Computed values

Crystal	Symmetry	Case	Method	Remark	Result	experiment
Al2 In3 N1 Sb4	R3m, #160	-	PET-OMat-S (machine-learned potential)	-	formation energy per atom 0.01 eV per atom	-
Al1 Hf1 Ti6	P6̄m2, #187	under biaxial strain of +0.5% in the (0001) plane	hybrid DFT (HSE06)	without LO-TO splitting	ω_max(Γ) 279 1/cm	-
Sc2HfIn3	P4/mmm	-	WC	-	calculated electronic band gap 0.00 eV	-
Bi2AlO4F	C2/m	-	DFT (r2SCAN)	-	lowest optical phonon frequency at Γ (imaginary shown as negative) 40.85 1/cm; relative permittivity ε_r (electronic contribution, averaged over directions) 4.286; direction-averaged n(0) 2.070	-
Mo1 Nb4 Ta1	Cmmm, #65	-2% [100] uniaxial strain	PET-OMAD-S (machine-learned potential)	-	strain-induced change in total energy 3.064 meV/atom; uniaxial stress (+ tensile, − compressive) -2.947 GPa	-
wurtzite Si₀.₅Ge₀.₅	-	-	hybrid DFT (HSE06)	-	calculated electronic band gap 0.97 eV	Si0.5Ge0.5 (alloy, amorphous): optical gap = 1.43 eV (film, hydrogenated a-Si,Ge:H, about 50 at.% Ge, magnetron sputtered, Tauc plot)
Mo2 Ta3	I4/mmm, #139	-	hybrid DFT (HSE06)	-	average DOS within approximately ±0.2 eV of the Fermi level 0.792 states/eV per atom	-
ordered MgS₀.₅Se₀.₅	R3̄m, #166	-	DFT (r2SCAN)	without LO-TO splitting	ω_max(Γ) 351 1/cm	-
Ba1 Cs1 Hg1 Sb1	F4̄3m, #216	-	DFT (r2SCAN)	-	reciprocal of the direction-averaged inverse hole effective mass 0.323 m0	-
RbZnSb	P63/mmc	-	DFT (r2SCAN)	-	average volume per atom 33.7 A^3/atom	-
rocksalt magnesium selenide	Fm3̄m, #225	-2% [111] uniaxial strain	hybrid DFT (HSE06)	-	average volume per atom 20.1 A^3/atom	-
cubic diamond (carbon)	-	-	evGW0@r²SCAN	-	calculated electronic band gap 5.76 eV	band gap = 5.47 eV (diamond II)